a-InGaZnO₄ (low density, 5.24 g/cc), O atom (bonded to 1 Ga and 2 Zn at 1.81 to 1.95 Å), quenched sample no. 5, free of defects by r2SCAN with semicore states (remark: such values missed their lab check; a learned potential made the glass; the sign means little, as η is near 1) -> oxygen-17 quadrupolar coupling C_Q 4.06 MHz